Calculated properties

HSE run on Gd0.375Y0.625VO3 (space group #62), randomly mixed alloy finished: computed band-gap energy = 2.38 eV
r²SCAN run on niobium chromium nitride Nb3Cr3N (space group #227), dilute limit of Al doping (remark: it replaces Cr) finished: solution energy at the solubility limit = -0.05 eV, volume change = -0.2 Å³ per solute atom
r2SCAN+rVV10 run on CaAl2Si2-type BaMg2As2 (10-11), terminated by Mg over As finished: out-of-plane displacement of outer magnesium atoms (positive away from the slab centre) = -0.41 Å
r²SCAN run on ordered Ba0.25Sr0.75O (space group #65), neutral O-site vacancy, Wyckoff site 4h, x = 0.26, y = 0, z = 0.5, oxygen-rich growth finished: defect formation energy = 6.72 eV
r2SCAN+rVV10 with HSE06 band edges run on niobium selenide Nb2Se9 (space group #2), P on the Se site, Wyck. 2i, x/a = 0.08, y/b = 0.84, z/c = 0.17 finished: unpaired-spin count for q = +1 = 0.00, unpaired-spin count for q = 0 = 1, unpaired-spin count for q = -1 = 0.00
r²SCAN run on Ti2Cu3 intermetallic (space group #139), (103) face, terminated by a half layer of Cu over Ti, Cu and Cu finished: surface energy per unit area = 2.12 J m⁻²
r2SCAN+rVV10 with HSE06 band edges run on C3H3InO6 (space group P63), interstitial O, in equilibrium with the phases into which the crystal would decompose finished: formation energy in the +1 charge state with the Fermi level at the valence band maximum = 2.81 eV, formation energy in the 0 charge state with the Fermi level at the valence band maximum = 3.77 eV, formation energy in the -1 charge state with the Fermi level at the valence band maximum = 6.75 eV, formation energy in the -2 charge state with the Fermi level at the valence band maximum = 10.90 eV
r²SCAN run on magnesium tin fluoride MgSn2F6 (space group #14), (010) face, terminated by F over F and SnF, from the bulk band edges finished: valence band maximum below the vacuum level = 7.12 eV
HSE run on barium gallium oxide Ba3Ga4O9 (space group #2), (010) face, terminated by Ba over O, from the bulk band edges finished: electron affinity = 0.52 eV
r²SCAN run on HoTl3 intermetallic (space group #221), (110) face, terminated by a half layer of Tl over HoTl finished: out-of-plane displacement of outer thallium atoms (positive away from the slab centre) = -0.06 Å
r2SCAN+rVV10 run on CaSb2O4 (100) (space group #12), terminated by Sb over SbO2 finished: surface energy per unit area = 0.16 J m⁻²
r2SCAN+U run on gamma-Ti3O5 (space group C2/c) finished: formation energy from the elements = -3.21 eV per atom; vs experimental value: Ti3O5 (C2/m): formation enthalpy = -2459.4 kJ/mol (298 K)
HSE run on LaAlO3 (space group R-3c), Ga migration by the interstitial mechanism, rhombohedral, charge +1 finished: 3D migration barrier = 0.81 eV
r2SCAN with HSE06 band edges run on silver copper oxide AgCu3O2 (space group #166), F on the O site, at the chemical potential limit most favorable to the defect finished: defect formation energy at mid-gap = 1.71 eV
HSE run on bixbyite indium sesquioxide, Hf on the In site complexed with C on the O site (remark: C_O–Hf_In(+2) has rearranged away from the named sites) finished: (0/2+) transition level above the valence band = 2.50 eV, (0/2+) transition level below the conduction band = 0.11 eV
r2SCAN with HSE06 band edges run on copper scandium sulfide CuScS2 (space group #156), Sc-on-Cu antisite defect (remark: further charges may be stable) finished: unpaired-spin count for q = +2 = 0.00, unpaired-spin count for q = +1 = 1
HSE run on ordered CrSe0.5S1.5 (0001) (space group #156), terminated by S over Cr and Se, from the bulk band edges finished: valence band maximum below the vacuum level = 7.04 eV
r²SCAN run on BeB12C2 (10-14) (space group #166), terminated by Be over 3 B, from the bulk band edges finished: electron affinity = 5.03 eV
r²SCAN run on gadolinium aluminum oxide GdAl22O34 (space group #2), (001) face, terminated by 2 Al over 8 O, from the bulk band edges finished: electron affinity = 2.84 eV
HSE run on cubic gallium monophosphide, interstitial H atom complexed with a P-site vacancy (remark: v_P–H_i can rearrange into a lower defect; v_P can rearrange into a lower defect) finished: pair binding energy ((V_P-H_i)[2+] from V_P[+] + H_i[+], positive = bound) = 1.37 eV, pair binding energy ((V_P-H_i)[0] from V_P[−] + H_i[+], positive = bound) = 2.00 eV, pair binding energy ((V_P-H_i)[−] from V_P[0] + H_i[−], positive = bound) = 1.97 eV
r²SCAN run on barium niobium rhodium arsenide BaNbRhAs2 (space group #119), (103) face, terminated by Nb over As finished: WF = 3.27 eV
r²SCAN run on ZrMn6Sn6 intermetallic (space group #191), (10-11) face, terminated by 2 Sn over 3 Mn finished: sphere-integrated magnetisation of the outermost manganese atoms = 3.98 μ_B
HSE run on α-aluminium oxide, interstitial Cu atom finished: (2+/3+) triple donor level above the valence band = 0.78 eV, (2+/3+) triple donor level below the conduction band = 7.33 eV, (+/2+) double donor level above the valence band = 2.78 eV, (+/2+) double donor level below the conduction band = 5.33 eV
r²SCAN run on Ba3SrO4 (space group Cmmm), (010) surface, ending in Ba2O2 over BaSrO2, from the bulk band edges finished: valence band maximum below the vacuum level = 2.82 eV